Simulation summary

r2SCAN+SOC gives PbSO3 (space group Pnma) a r2SCAN gap with the coupling of 3.59 eV.

r2SCAN+SOC gives C14H22O8P2S2 (space group P-1) a r2SCAN gap with the coupling of 3.21 eV.

r2SCAN+SOC predicts that Hf<sub>2</sub>N<sub>2</sub>Se (space group P-3m1, trigonal) has a r2SCAN gap with the coupling of 0.86 eV.

r2SCAN+SOC gives Cs<sub>5</sub>SiAs<sub>3</sub> (space group Pnma, orthorhombic) a r2SCAN gap with the coupling of 0.98 eV.

As measured, RuSe2 (Pa-3) has an optical gap of 1.0 eV (300 K, direct). r2SCAN+SOC predicts that ruthenium diselenide (RuSe<sub>2</sub>) (space group Pa-3, cubic) has a r2SCAN gap with the coupling of 0.49 eV.

In the lab, AgInMo2O8 (phase not stated) shows an optical gap of 2.25 eV (powder, nanostructure, hydrothermal nanosheets, UV-vis diffuse reflectance). r2SCAN+SOC predicts that silver indium molybdate (AgInMo<sub>2</sub>O<sub>8</sub>) (space group P-3m1, trigonal) has a r2SCAN gap with the coupling of 3.36 eV.

r2SCAN+SOC predicts that SrLa<sub>2</sub>TiN<sub>4</sub> (space group Cmcm, orthorhombic) has a r2SCAN gap with the coupling of 1.31 eV.

r2SCAN+SOC gives K<sub>2</sub>SbB<sub>3</sub>O<sub>8</sub> (space group P2<sub>1</sub>/c, monoclinic) a r2SCAN gap with the coupling of 4.61 eV.

r2SCAN+SOC gives NiHfSnS<sub>3</sub> (space group Cmcm, orthorhombic) a r2SCAN gap with the coupling of 0.17 eV.

r2SCAN+SOC gives Cs3PbCd2Cl9 (space group P-3m1) a r2SCAN gap with the coupling of 2.46 eV.

r2SCAN+SOC predicts that Fr₂ThF₆ (space group P6̄2m) has a r2SCAN gap with the coupling of 6.63 eV.

r2SCAN+SOC predicts that RbRa<sub>2</sub>AtO<sub>6</sub> (space group R-3, rhombohedral) has a r2SCAN gap with the coupling of 1.92 eV.

r2SCAN+SOC predicts that TlAlW<sub>2</sub>O<sub>8</sub> (space group P-3m1, trigonal) has a r2SCAN gap with the coupling of 5.04 eV.

r2SCAN+SOC predicts that K₂CeCl₆ (space group C2/m) has a r2SCAN gap with the coupling of 1.91 eV.

r2SCAN+SOC predicts that BaCu<sub>2</sub>P<sub>2</sub>Se<sub>6</sub> (space group P-1, triclinic) has a r2SCAN gap with the coupling of 1.34 eV.

r2SCAN+SOC gives Rb2Cd3Br8 (space group C2/m) a r2SCAN gap with the coupling of 3.50 eV.